Compound; Space group; Case; Functional; Result
Ag; Fm-3m; Ti on Ag's site; RPBE on r2SCAN geometries; local magnetic moment on Ti 1.22 μ_B
V2AlC; P63/mmc; Ti migration by the interstitial mechanism; r2SCAN; "local magnetic moment on Ti in the most stable configuration 0 μ_B; ΔV_rel (ground state) 18.3 Å^3; nearest titanium-carbon separation in the lowest-energy state 2.08 angstrom"